{"formula": "orthorhombic nickel germanide", "sg": "Pnma", "case": "(010) surface, 5.2 Å thick film", "xc": "r2SCAN meta-GGA", "average DOS within approximately ±0.4 eV of the Fermi level [states/eV per atom]": 0.509}
{"formula": "InGaSSe", "sg": "P63mc", "case": "sheet, 4 layers", "xc": "HSE06@PBE", "calculated energy band gap [eV]": 1.5}
{"formula": "diiron silicide (Fe2Si)", "sg": "P-3m1", "case": "(10-10) surface, 10.1 Å thick film", "xc": "DFT (PBEsol)", "mean nearest-neighbour distance [Å]": 2.342, "film thickness t from the outermost nuclear positions [Å]": 8.994, "minimum distance between any two atoms [Å]": 2.318}
{"formula": "magnesium metastannate (MgSnO3)", "sg": "C2/m", "xc": "LAK", "remark": "doubtful: it includes the strain energy of another functional's geometry", "heat of formation [eV per atom]": -2.3}
{"formula": "Ca2BaNSb", "sg": "P4/mmm", "xc": "MACE-MPA-0+D3(BJ) (machine-learned potential)", "V/N [Å³/atom]": 26}
{"formula": "Zn3SnMg2S3Se3", "sg": "P31m", "case": "(10-10) surface, 12.1 Å thick film", "xc": "r2SCAN meta-GGA", "remark": "doubtful: it includes the strain energy of another functional's geometry", "γ_surf [J m-2]": 0.3}
{"formula": "WVSe2S2", "case": "sheet", "xc": "r2SCAN meta-GGA", "alloy formation energy referenced to the corresponding WVS4 and WVSe4 sheets [meV per atom]": 3.788}
{"formula": "ZrHfC2", "sg": "P4/mmm", "case": "(110) surface, 9.2 Å thick film", "xc": "rev-vdW-DF2", "electron work function [eV]": 4.2}
{"formula": "Ti2CO2", "sg": "I-4m2", "case": "(100) surface, 4.9 Å film", "xc": "DFT (PBEsol)", "electron work function [eV]": 4.4}
{"formula": "Co2W2BP", "sg": "Pmn2_1", "case": "(010) surface, 11.7 Å thick film", "xc": "DFT (PBE)", "remark": "doubtful: it includes the strain energy of another functional's geometry", "γ_surf [J m-2]": 2.7}
{"formula": "NbTaC2", "sg": "C2/m", "case": "(010) surface, 4.7 Å thick film", "xc": "DFT (PBE)", "electron work function [eV]": 4.1}
{"formula": "MgNa2Cl4", "sg": "Pbam", "case": "(100) surface, 13.7 Å thick film", "xc": "DFT (PBEsol)", "γ_surf [J m-2]": 0.3}
{"formula": "AgCu5Sn2", "sg": "Pmm2", "xc": "r2SCAN meta-GGA", "average DOS within approximately ±0.4 eV of the Fermi level [states/eV per atom]": 0.247}
{"formula": "ZrHf2C3", "sg": "P-3m1", "case": "point defect W_Zr, substituted fraction x = 1/4", "xc": "DFT-LDA", "average DOS within approximately ±0.4 eV of the Fermi level [states/eV per atom]": 0.206}
{"formula": "magnesium tin nitride (MgSnN2)", "sg": "P-6m2", "case": "(11-20) surface, 5.6 Å thick film", "xc": "WC", "γ_surf [J m-2]": 1.2}
{"formula": "Mo3WS5Se3", "sg": "Pm", "case": "point defect Re_Mo (next to 5 S and 1 Se), substituted fraction x = 1/6", "xc": "DFT (PBE)", "calculated maximum gap around the Fermi energy [eV]": 0.693, "calculated electronic gap between occupied and empty levels [eV]": 0.000}
{"formula": "Cu2SrSb2", "sg": "P4/nmm", "case": "point defect Cu_Sb (q = 0) (5-fold site), 30-atom supercell, referenced to the pure elements", "xc": "PET-MAD-S 1.6 (machine-learned potential)", "formation energy E_f [eV]": 2.0}
{"formula": "MoWSe4", "sg": "P-6m2", "case": "point defect Bi_W, 1-in-4 doping, with +2.4% equibiaxial strain parallel to (0001)", "xc": "PET-OMat-S (machine-learned potential)", "remark": "doubtful: it includes the strain energy of another functional's geometry", "energy of substitution [eV]": 4.6}
{"formula": "Cu3Ni2", "sg": "I4/mmm", "case": "(110) surface, 3.5 Å thick film", "xc": "DFT (PBE)", "remark": "doubtful: it includes the strain energy of another functional's geometry", "γ_surf [J m-2]": 2.1}
{"formula": "face-centered cubic nickel", "case": "point defect Zn_Ni, substituted fraction x = 1/27", "xc": "DFT (PBEsol)", "average DOS within approximately ±0.4 eV of the Fermi level [states/eV per atom]": 1.472, "spin polarisation of the electronic states near the Fermi level [%]": -63.35, "largest local spin magnetic moment μ_spin [Bohr magnetons]": 0.646}
{"formula": "Bi2In2Eu", "sg": "P-3m1", "case": "(10-10) surface, 13.9 Å thick film", "xc": "DFT (PBEsol)", "calculated energy band gap [eV]": 0.0}
{"formula": "Pb3SSe2", "sg": "Immm", "case": "(001) surface, 6.5 Å thick film", "xc": "DFT (PBE)", "electron work function [eV]": 4.5}
{"formula": "Pb2W", "sg": "P6_222", "case": "(0001) surface, 10.2 Å thick film", "xc": "DFT (PBE)", "γ_surf [J m-2]": 0.4}
{"formula": "Co2WVSi2", "sg": "Pmc2_1", "case": "(010) surface, 13.6 Å thick film", "xc": "PET-OMat-S (machine-learned potential)", "γ_surf [J m-2]": 2.8}